{"compound": "SiO2(101) (α-cristobalite, 4.9 single silanols/nm²)", "system": "band of the symmetric Ru-C stretch of CH bonded to two C and Ru (one mode per cell) at the reacting site before the step O-Ru(C5H5)* + HCOOH → O-Ru(O2CH)* + CpH (earlier: RuCp2 binds at O-H and loses Cp as CpH), 1.6 nm² cell", "method": "rev-vdW-DF2", "remark": "not checked against measurements; less sure, as it couples to atoms that were held", "IR intensity per cell with the field normal to the surface [km/mol]": 8.0}